{"formula": "ScIn2AlN4", "sg": "#166", "case": "4 GPa", "xc": "DFT-PBEsol", "average volume per atom [Å^3/atom]": 11.0}
{"formula": "In4SOTe4", "sg": "#44", "xc": "DFT-HSE06", "crystallographic density D_x [g/cc]": 4.165, "average nearest-neighbor distance [Å]": 2.452, "a-axis length [Å]": 7.611, "lattice constant b [Å]": 7.893, "cell length c [Å]": 13.51, "average bond length from S to its 2 closest atoms [Å]": 2.418}
{"formula": "MgBeCd4Se2Te4", "sg": "#5", "case": "+2% strain along [010], no Poisson relaxation", "xc": "DFT-r2SCAN", "computed direct gap E_g,dir [eV]": 1.339}
{"formula": "Ca2CdO3", "sg": "#71", "xc": "DFT-PBEsol", "harmonic average of the effective mass of holes over crystal directions [m_0]": 1.085, "Voigt–Reuss–Hill shear modulus [GPa]": 66.09, "VRH-averaged elastic modulus E [GPa]": 168.2, "Voigt-Reuss-Hill Poisson ratio ν_VRH": 0.273, "isotropic aggregate V_P [km/s]": 6.503}